Within transition-state theory on optB88-vdW//r2SCAN+rVV10, the reaction O-H* + MoCl5 → O-MoCl4* + HCl at a full inhibitor layer of acetic acid (bound by AcOH + OH* → C2H3O2* + H2O; 5.4 per nm²), less one molecule per cell, on amorphous Al2O3 with 7.2 OH per nm² (1.11 nm² cell, gas at 10 Pa) (remark: not checked against measurements; a surface atom is drawn up, over an unknown barrier; from a constrained structure, not a true saddle; one patch of a glass that a learned potential made; the reference layer relaxed to a lower form; the slab has a lower form; the top may be a constrained point on the way into the layer; with estimated vibrations) is found to have an Arrhenius Ea of the reaction from the adsorbed state at 400 °C of 2.51 eV, a log10 of the forward rate constant from the adsorbed state (s⁻¹) at 400 °C of -5.6, a log kb (base 10, backward reaction, s⁻¹) at 400 °C of -0.4 and a log10 γ (γ = reaction probability per collision) at 400 °C of -15.9.